Compound & Symmetry & measured & Functional & Result \\
\hline
Cr2O3 & R-3c & a = 4.954, c = 13.584 Å (hexagonal), density = 5.21 g/cm³ (corundum) & DFT (PBEsol) & cell parameter a 4.854 Å; length of lattice vector c 13.74 Å; ρ 5.399 g cm⁻³; avg. NN distance r$_{NN}$ 1.942 Å; smallest first-neighbour distance of chromium 1.942 Å; distance from chromium to the furthest atom in its first coordination sphere 2.001 Å \\
aluminum tantalum nitride Al$_{3}$Ta$_{3}$N$_{8}$ & P-6 & - & DFT (PBEsol) & electron effective mass m* 0.82 m0 \\